DFT results

* interstitial Cl in amorphous InGaZnO4, at a site where it rests at charge -1 as a chloride ion, with Cl bonded to Ga at 2.59 Å, Zn at 2.60 Å, In at 2.65 Å, In at 2.86 Å, Fermi level at the conduction band minimum, against ½Cl2: HSE06 (relaxed in HSE06) (remark: a learned potential made the glass; not checked against measurements; one site in one model) defect formation energy, q = -1 0.42 eV